Simulation summary

Formula	Symmetry	System	Functional	Remark	Result	measured
YFe2CoC	P4/mmm	-	DFT (PBEsol)	doubtful: the cell is unstable against strain in DFT	c44 83.12 GPa; Voigt-Reuss-Hill Poisson ratio ν_VRH 0.296; longitudinal sound speed in the polycrystalline material 6.342 km s⁻¹; speed of sound (shear waves, polycrystal) 3.414 km s⁻¹; Debye temperature from elastic constants 501.1 K	-
trigonal CsK₂I₃	P-3m1	-	vdW-DF-cx	-	theoretical Eg (direct) 4.085 eV	-
orthorhombic IrRh₂Co₂Cu₃	Fmmm	-	SOGGA	doubtful: it includes the strain energy of another functional's geometry	formation energy 0.17 eV per atom	-
cubic Cu₃IrIn₈	Pm-3m	at 1.5 GPa	hybrid DFT (HSE06)	-	theoretical electronic band gap 0.00 eV	-
tetragonal WAs	I4₁md	-	DFT (r2SCAN)	without LO-TO splitting	highest-frequency Γ mode without LO–TO splitting 282 cm⁻¹	-
rhombohedral carbon diselenide	R-3c	-	r2SCAN+rVV10	-	theoretical electronic band gap 2.31 eV	-
hexagonal DyCuPb	P6₃mc	-	DFT (PBEsol)	-	volume 22.0 Å3/atom	-
triclinic Bi₂SO₅	P1	-	vdW-DF-cx	-	theoretical Eg (direct) 2.535 eV	-
orthorhombic Cu₂ZnGeTe₄	Aem2	-	DFT (PBEsol)	-	volume 26.8 Å3/atom	-
C2H12Ga2N2	P21/c	at 4 GPa	r2SCAN+rVV10	-	conduction-band effective mass 1.28 m₀	-
rhombohedral zirconium disulfide	R-3m	-	hybrid DFT (HSE06)	-	theoretical Eg (direct) 2.408 eV	-
monoclinic KMgCuO₂	P2/c	-	HLE16	doubtful	reciprocal of the direction-averaged inverse hole effective mass 1.458 m₀	-
Sc2RuPd	Fm-3m	-	PET-OMat-S (machine-learned potential)	-	formation energy -0.75 eV per atom	-
triclinic C₄H₅NO₄S	P-1	+2% biaxial strain in the (100) plane, other dimensions held	r2SCAN+D3(BJ)	-	mean nearest-neighbour distance 1.205 Å; shortest H–X distance (X in the first shell) 1.048 Å; longest H–neighbour distance in the first coordination sphere 1.093 Å	-
orthorhombic Bi₂TeO₆	Aea2	-	DFT (r2SCAN)	-	volume 13.5 Å3/atom	-
trigonal Zn₆S₄SeTe	P3m1	-	DFT (r2SCAN)	-	volume 21.5 Å3/atom	-
monoclinic Sr₄Ru₂CoNiSi₄	C2	-	DFT (r2SCAN)	-	DOS near EF (about ±0.4 eV) 0.617 states/eV per atom; energy per atom referenced to the I-42m atomic arrangement 9.128 meV per atom	-
orthorhombic Cd₈S₃O₂SeTe₂	Pmm2	-	DFT (PBEsol)	-	length of lattice vector a 4.130 Å; cell length b 8.371 Å; unit-cell edge length c 11.47 Å; theoretical density 5.701 g/cc; mean nearest-neighbour distance 2.410 Å	-
4H-Ag	P63/mmc	+2% uniaxial strain along [11-20], other dimensions held	MEAM (force field)	-	strain energy 3.066 meV per atom; axial stress under uniaxial loading (tensile positive) 2.787 GPa	-
monoclinic C₆H₁₂	P2₁/c	at 1 GPa	rVV10	-	conduction-band effective mass 1.63 m₀	-
orthorhombic SnClI	Pnma	-	SevenNet-0 (machine-learned potential)	doubtful: it includes the strain energy of another functional's geometry	formation energy -0.87 eV per atom	-
Mn3Si	Fm-3m	-0.5% uniaxial strain along [111]	DFT-LDA	-	DOS near EF (about ±0.2 eV) 1.218 states/eV per atom; average Fermi velocity 1.726 10⁵ m/s; spin polarization near the Fermi level 45.74 %; maximum spin magnetic moment on a single atom 1.604 μB; strain energy 0.308 meV per atom; axial stress under uniaxial loading (tensile positive) -1.848 GPa	unstrained Mn3Si (Heusler type, Fm-3m): ordered moment 2 μB (for Mn, Mn I site, approximate)
rhombohedral BaNiTe₂O₈	R-3	spins up-up-down	LDA+U	-	total magnetic moment per atom 0.06 μB per atom	-
rhombohedral ordered CoAsTe₀.₇₅Se₀.₂₅	R3	-	B3PW91	-	theoretical Eg (direct) 1.701 eV	-
monoclinic ordered W₀.₅Mo₀.₅PSb	Cm	+1.2% biaxial strain in the (001) plane	DFT (PBEsol)	-	DOS near EF (about ±0.2 eV) 0.234 states/eV per atom; strain energy 4.330 meV per atom; half-trace of the in-plane stress tensor (compression negative) 3.337 GPa	-
Fe7Sn	I4/mmm	-	DFT (PBEsol)	-	DOS near EF (about ±0.2 eV) 0.860 states/eV per atom; spin polarization near the Fermi level -9.51 %; maximum spin magnetic moment on a single atom 2.443 μB	-
monoclinic AlNi₂Cu₅	C2/m	-	PBEsol+DMFT	-	largest persistent d-electron local moment in the paramagnet 0.065 μB; maximum instantaneous local moment of a d shell 0.943 μB; quasiparticle mass enhancement 1.217	-
trigonal ordered Hf₀.₇₅Zr₀.₂₅S₀.₅Se₁.₅	P3m1	-	GLLB-SC	-	theoretical Eg (direct) 1.772 eV	-
tetragonal BaMg₂LaFe	P4/mmm	-2% biaxial strain in the (001) plane	hybrid DFT (HSE06)	-	theoretical electronic band gap 0.00 eV	-
Pb4MnSe4Te	I-4	-	DFT (PBEsol)	doubtful: the gap is so narrow that the bands may be inverted	reciprocal of the direction-averaged inverse hole effective mass 0.373 m₀	-
cubic PdPt₃In₄	Im-3m	-0.75% uniaxial strain along [110]	hybrid DFT (HSE06)	-	volume 17.6 Å3/atom	-
tetragonal Rb₂Cd₂PBi	P4mm	-	hybrid DFT (HSE06)	-	theoretical Eg (direct) 0.482 eV	-